crystal & symmetry & case & method & mean outward relaxation of the nearest neighbours around the defect [Å] & maximum host-atom displacement Δr$_{max}$ [Å] \\
\hline
tetragonal Mg$_{5}$HfAg$_{4}$ & P4/mmm, tetragonal & $\mathrm{V_{Hf}}^{0}$ center, calculated in a cell of 40 atoms & DFT-r2SCAN & -0.003 & 0.038 \\